C8H10CdCl2N4 (Pc) by r²SCAN+rVV10 -> elastic stiffness constant C11 27.6 GPa, elastic stiffness constant C12 11.4 GPa, elastic stiffness constant C13 9.3 GPa, elastic stiffness constant C22 25.9 GPa, elastic stiffness constant C23 16.3 GPa, elastic stiffness constant C33 16.9 GPa
Ba5Ge3F (I4/mcm, no. 140) by DFT-r2SCAN -> D(EF) 0.64 per eV per atom